Simulation summary

When a (101) slab of AuCu<sub>8</sub> (~10 Å slab cut parallel to {311} of the cubic parent structure, with Pd occupying the outermost Cu sites) is calculated with GGA-PBEsol, the mean nearest-neighbour distance is 2.510 Å, the thickness between the outermost atoms is 8.898 Å and the first-neighbor distance from a substitutional site to the film's host atoms is 2.488 Å.
When Br at the Te position in kotulskite (PdTe) (substitution level 1/16) is calculated with SCAN+rVV10 (remark: doubtful: it includes the strain energy of another functional's geometry), the ΔE<sub>sub</sub> is 0.22 eV.
We ran LDA on a neutral missing Rh atom in Li<sub>2</sub>RhGa [F-43m] (calculated in a cell of 32 atoms) and found that its average DOS within approximately ±0.4 eV of the Fermi level is 0.333 states/eV per atom.
When a neutral missing P atom in W<sub>2</sub>Fe<sub>3</sub>P [P6<sub>3</sub>/mmc] (pure-element reservoirs, 36-atom supercell) is calculated with r²SCAN, the defect formation energy is 2.79 eV.
When ZrPtGa<sub>2</sub> [Pnma] is calculated with r²SCAN, the average DOS within approximately ±0.4 eV of the Fermi level is 0.227 states/eV per atom.
We ran SG4 on Sc<sub>5</sub>Ir<sub>4</sub>Ga(110) surface [P4/mmm] (4.5 Å thick film) (remark: doubtful: it includes the strain energy of another functional's geometry) and found that its surface energy γ is 1.72 J m-2.
When Cu<sub>2</sub>GeO<sub>3</sub>(010) surface [Cc] (10.6 Å thick film) is calculated with r²SCAN, the E<sub>vac</sub> − E<sub>CBM</sub> is 5.56 eV.
We ran r²SCAN on Pd at the Sn position in NiAs-type SnCu (substitution level 1/16) and found that its average DOS within approximately ±0.4 eV of the Fermi level is 0.335 states/eV per atom.
We ran r²SCAN on InGa2P2Sb [Imm2] and found that its length of lattice vector a is 4.088 Å, its unit-cell edge length b is 4.127 Å, its lattice constant c is 17.57 Å, its ρ is 4.908 g/cm³, its mean nearest-neighbour distance is 2.470 Å and its smallest interatomic separation is 2.413 Å.
When Li4SrBi2 [R-3m] is calculated with PET-MAD-S 1.6 (machine-learned potential), the lowest zone-center optical phonon frequency (negative if imaginary) is 44.99 cm-1.
When the (11-20) surface of BaCuSb [P63/mmc] (9.1 Å film) is calculated with r²SCAN, the surface energy γ is 0.68 J m-2.
We ran r²SCAN on Cd<sub>2</sub>Si<sub>2</sub>PAs<sub>3</sub> [C2] and found that its average electron effective mass is 0.12 m_0.